Computed values

Task: estimate the PBE0-D3(BJ) result for gaseous CrO2(OtBu)2.
Answer: shortest Cr–O bond distance between the central atom and a ligand 1.554 angstrom, longest chromium-oxygen distance from centre to ligand 1.725 angstrom, IAO atomic charge at the Cr center 1.50 e and Bader charge of the central Cr atom 2.19 e